Computed values

Q: What does r2SCAN give for tetragonal CaAuIn5 in P4/mmm?
A: The ε′(633 nm) is -18 and the imaginary dielectric function ε2(633 nm) is 22.

Task: estimate the r²SCAN+rVV10 result for monoclinic Ba6P2NBr3 in C2/m.
Answer: average atomic basin volume of barium from Bader analysis 29.2 Å³, average atomic basin volume of phosphorus from Bader analysis 41.5 Å³, average atomic basin volume of nitrogen from Bader analysis 23.6 Å³ and average atomic basin volume of bromine from Bader analysis 42.5 Å³